Simulation summary

formula & system & theory & remark & NQCC C_Q for ¹⁷O [MHz] & η$_Q$ \\
\hline
InGaZnO$_4$ (amorphous, low density, 5.53 g/cm³) & O atom (bonded to 1 In, 1 Ga and 2 Zn; 3.11 Å from the defect) at interstitial H (charge -1; as a hydroxyl; nearest metals Zn at 2.3 Å, Zn at 2.4 Å, Ga at 3.0 Å, In at 3.0 Å and Zn at 3.0 Å) & r²SCAN & such values missed their lab check; a learned potential made the glass; metals trap two of the electrons, and in HSE06 such forms are almost never as stable as charge +1; includes a lasting rearrangement of the glass & 2.31 & 0.53 \\